In the lab, V2C (phase not stated) shows a Debye temperature of 490 K (calorimetric, low-temperature specific heat). Within SevenNet-l3i5 (machine-learned potential), trigonal V₂C (space group P3̄m1, no. 164) is found to have an elastic constant C44 of 66.53 GPa, a Poisson's ratio (Hill average) of 0.338, a longitudinal speed of sound in a polycrystal of 7.324 km/s, a transverse speed of sound in a polycrystal of 3.621 km/s and an elastic Debye temperature of 544.7 K.